{"formula": "La4Mg3Co2", "sg": "P2/m", "xc": "r2SCAN meta-GGA", "NN Co–Co separation [Å]": 2.38, "minimum lanthanum–cobalt bond distance d_min [Å]": 2.84, "NN Mg–Mg separation [Å]": 3.19, "minimum magnesium–cobalt bond distance d_min [Å]": 3.21}
{"formula": "Ti2MoRh", "sg": "P4/mmm", "xc": "r2SCAN meta-GGA", "minimum titanium–molybdenum bond distance d_min [Å]": 2.69, "minimum titanium–rhodium bond distance d_min [Å]": 2.71}
{"formula": "BiGaO2S", "sg": "P4mm", "xc": "r2SCAN meta-GGA", "minimum gallium–oxygen bond distance d_min [Å]": 2.01, "minimum gallium–sulfur bond distance d_min [Å]": 2.23, "minimum bismuth–oxygen bond distance d_min [Å]": 2.35}
{"formula": "Li12Mg3Si4", "sg": "I-43d", "xc": "r2SCAN meta-GGA", "NN Li–Li separation [Å]": 2.63, "minimum lithium–silicon bond distance d_min [Å]": 2.65, "minimum lithium–magnesium bond distance d_min [Å]": 2.78}
{"formula": "V12Co", "sg": "R-3m", "xc": "r2SCAN meta-GGA", "NN V–V separation [Å]": 2.29, "minimum vanadium–cobalt bond distance d_min [Å]": 2.42}
{"formula": "AgGe2BO6", "sg": "C2/c", "xc": "r2SCAN meta-GGA", "minimum boron–oxygen bond distance d_min [Å]": 1.46, "minimum germanium–oxygen bond distance d_min [Å]": 1.74, "minimum silver–oxygen bond distance d_min [Å]": 2.26}
{"formula": "ZrRh2Ir", "sg": "P4/mmm", "xc": "r2SCAN meta-GGA", "NN Rh–Rh separation [Å]": 2.78, "minimum zirconium–iridium bond distance d_min [Å]": 2.78}
{"formula": "C12H12CoN8", "sg": "P21/c", "xc": "r2SCAN+rVV10", "minimum nitrogen–hydrogen bond distance d_min [Å]": 1.02, "minimum carbon–hydrogen bond distance d_min [Å]": 1.08, "NN N–N separation [Å]": 1.17, "NN C–C separation [Å]": 1.39, "minimum cobalt–nitrogen bond distance d_min [Å]": 2.09}
{"formula": "Cs2BaHgBr6", "sg": "P21/c", "xc": "r2SCAN+rVV10", "minimum mercury–bromine bond distance d_min [Å]": 2.80, "minimum barium–bromine bond distance d_min [Å]": 3.14, "minimum cesium–bromine bond distance d_min [Å]": 3.59}
{"formula": "K2NpI4Cl2", "sg": "C2/m", "xc": "r2SCAN+rVV10", "minimum neptunium–chlorine bond distance d_min [Å]": 2.58, "minimum neptunium–iodine bond distance d_min [Å]": 3.00, "minimum potassium–chlorine bond distance d_min [Å]": 3.18}
{"formula": "V12CrAl3", "sg": "Pmmm", "xc": "r2SCAN meta-GGA", "NN V–V separation [Å]": 2.31, "minimum vanadium–chromium bond distance d_min [Å]": 2.60, "minimum vanadium–aluminum bond distance d_min [Å]": 2.66}
{"formula": "V4Mo5Cr", "sg": "P4/mmm", "xc": "r2SCAN meta-GGA", "minimum molybdenum–chromium bond distance d_min [Å]": 2.61, "minimum vanadium–molybdenum bond distance d_min [Å]": 2.63}
{"formula": "MnNi4Ga", "sg": "C2/m", "xc": "r2SCAN meta-GGA", "NN Ni–Ni separation [Å]": 2.49, "minimum manganese–nickel bond distance d_min [Å]": 2.50, "minimum nickel–gallium bond distance d_min [Å]": 2.50}
{"formula": "SrAu4In", "sg": "F-43m", "xc": "r2SCAN meta-GGA", "NN Au–Au separation [Å]": 2.82, "minimum gold–indium bond distance d_min [Å]": 3.32, "minimum strontium–gold bond distance d_min [Å]": 3.32}
{"formula": "Y3NiZn", "sg": "Fmmm", "xc": "r2SCAN meta-GGA", "NN Zn–Zn separation [Å]": 2.42, "minimum yttrium–nickel bond distance d_min [Å]": 2.89}
{"formula": "NaCdAcBr6", "sg": "P-31c", "xc": "r2SCAN+rVV10", "minimum cadmium–bromine bond distance d_min [Å]": 2.79, "minimum sodium–bromine bond distance d_min [Å]": 2.97, "minimum actinium–bromine bond distance d_min [Å]": 3.04}
{"formula": "La3Cu3Ga", "sg": "Cmcm", "xc": "r2SCAN meta-GGA", "minimum copper–gallium bond distance d_min [Å]": 2.60, "NN Cu–Cu separation [Å]": 2.61, "minimum lanthanum–copper bond distance d_min [Å]": 3.00}
{"formula": "Eu2Cd2As3", "sg": "C2/m", "xc": "r2SCAN+rVV10", "NN As–As separation [Å]": 2.56, "minimum cadmium–arsenic bond distance d_min [Å]": 2.67, "minimum europium–arsenic bond distance d_min [Å]": 3.04}
{"formula": "Ca2RhSnO6", "sg": "P21/c", "xc": "r2SCAN meta-GGA", "minimum rhodium–oxygen bond distance d_min [Å]": 1.99, "minimum tin–oxygen bond distance d_min [Å]": 2.05, "minimum calcium–oxygen bond distance d_min [Å]": 2.31}
{"formula": "Mn3PtN antiperovskite", "xc": "r2SCAN meta-GGA", "minimum manganese–nitrogen bond distance d_min [Å]": 2.00, "minimum manganese–platinum bond distance d_min [Å]": 2.82}
{"formula": "PbInClF2", "sg": "P21/m", "xc": "r2SCAN+rVV10", "minimum lead–fluorine bond distance d_min [Å]": 2.46, "minimum indium–fluorine bond distance d_min [Å]": 2.48, "minimum lead–chlorine bond distance d_min [Å]": 2.95}
{"formula": "La4Co2Ni", "sg": "I-42d", "xc": "r2SCAN meta-GGA", "minimum lanthanum–cobalt bond distance d_min [Å]": 2.64, "minimum lanthanum–nickel bond distance d_min [Å]": 2.82}
{"formula": "CaIn7", "sg": "Fm-3m", "xc": "r2SCAN meta-GGA", "minimum calcium–indium bond distance d_min [Å]": 3.33, "NN In–In separation [Å]": 3.33}
{"formula": "PtRh5Se8", "sg": "F-43m", "xc": "r2SCAN meta-GGA", "minimum rhodium–selenium bond distance d_min [Å]": 2.39, "minimum platinum–selenium bond distance d_min [Å]": 2.43}